DFT results

- surface of dried amorphous SiO2, with exposed Si atoms under strain and 1.4 free OH per square nanometre, C atom (in C4H10N; bonded to 3 H and C; one of 2 alike) of reacted SiH2(NEt2)2 (split into C4H12NSi (on O) and C4H10N (on Si)), 0.69 nm⁻² coverage: HSE06 ΔSCF on r2SCAN+rVV10 geometries (remark: not checked against measurements; one small patch, and a learned potential made the glass; the surface is metastable, as it has a lower form; other products may be lower) core-level C 1s binding-energy shift (relative to C bonded to 3 H and C in gaseous SiH2(NEt2)2) 0.07 eV
- Si(100)-(2×1):F with F–Si–Si–F dimers, C atom (in C7H5CoO2; bonded to O and Co, and to Si of the surface) of reacted CoCp(CO)2 (inserted into a surface Si-Si bond), 0.85 nm⁻² coverage: PBEsol ΔSCF on r2SCAN+rVV10 geometries (remark: not checked against measurements; other products may be lower) core-level C 1s binding-energy shift (relative to C bonded to O and Co in gaseous CoCp(CO)2) -1.98 eV
- Ru(0001), with a quarter layer of O in hcp hollows (2×2), C atom (in C7H9; bonded to 2 H and 2 C) of the adsorbed product of the step Ru(EtCp)2 → Ru(EtCp)* + EtCp*, coverage 0.99 per nm²: RPBE ΔSCF on r2SCAN+rVV10 geometries (remark: not checked against measurements; the product may have lower forms) core-level C 1s binding-energy shift (relative to C bonded to 2 H and 2 C in gaseous Ru(EtCp)2, after adding the adsorbate-free surface's work function) -0.50 eV
- Mo(110)-(2×1) with 0.5 ML of O in threefold hollow sites, C atom (bonded to H and 2 C, and to 2 Mo of the surface) of intact adsorbed MgCp2, 0.89 nm⁻² coverage: PBEsol ΔSCF on r2SCAN+rVV10 geometries (remark: not checked against measurements; partly dissociated, with a bond stretched by over 18%) core-level C 1s binding-energy shift (relative to C bonded to H, 2 C and Mg in gaseous MgCp2, after adding the adsorbate-free surface's work function) -0.70 eV
- OH-terminated amorphous HfO2 (6.7 OH nm⁻²), C atom (in C2F3O2; bonded to 3 F and C) of reacted CF3COOH (split into C2F3O2 (on Hf) and H (on O)), 0.84 nm⁻² coverage: r2SCAN ΔSCF on r2SCAN+rVV10 geometries (remark: not checked against measurements; one small patch, and a learned potential made the glass; other products may be lower) C 1s binding energy shift relative to C bonded to 3 F and C in gas-phase CF3COOH -1.81 eV, ΔBE_initial-state(C 1s) vs. C bonded to 3 F and C in CF3COOH(g) -0.67 eV, final-state contribution to the C 1s core-level shift relative to C bonded to 3 F and C in gas-phase CF3COOH -1.14 eV
- sapphire (Al2O3), oxygen self-interstitial complexed with carbon replacing aluminum, charge -1, atom: C with 3 O at 1.17 to 1.41 Å, part of the defect: r2SCAN ΔSCF (remark: such values missed their lab check; less sure, as charge may have moved towards the hole) C 1s XPS chemical shift vs. C on the Al site (q = +1) -2.98 eV, final-state relaxation contribution to the C 1s BE shift (reference: C on the Al sublattice at charge +1) 0.01 eV